Within DD-PBE0 on HSE06 geometries, boron incorporated on the aluminum sublattice adjacent to calcium incorporated on the aluminum sublattice in AlN (aluminum nitride) (charge 0, spin 1/2, about Cs symmetry, nucleus: Al with 4 N at 1.82 to 1.91 Å, 1.91 Å from the atom with the most spin, mean of 2 alike) is found to have a ²⁷Al C$_Q$ of 5.54 MHz and a spin density integrated over the atom's Voronoi cell of 0.000 electrons.